Calculated properties

Formula, Case, Functional, Remark, Desorption energy E_des of the volatile product [eV]
α-quartz SiO₂(101̄0) with 7.6 vicinal silanols per nm², "etch step (*O)2SiF2 + HF(g) + HF(g) → (*O)SiF3 + *OH + HF(g) (HF breaking the Si-O back bond, with a second HF as the proton's relay; once the site has reacted with 1 HF), simulation cell of 1.31 nm²", RPBE//r2SCAN+rVV10, not checked against measurements; a better way to the gas may need less, -0.10
β-phase Si₃N₄(0001) with 6.0 Si-H and 6.0 NH per square nanometre, "etch step (*N)2(*NH)SiH + HF(g) + NH3(g) → (*N)(*NH)SiHF + *NH + NH3(g) (HF breaking the Si-N back bond (to *N), with NH3 as the proton's relay), simulation cell of 1.50 nm²", HSE06-D3(BJ)//r2SCAN+rVV10 with a CCSD(T) cluster correction, not checked against measurements; a better way to the gas may need less, 0.30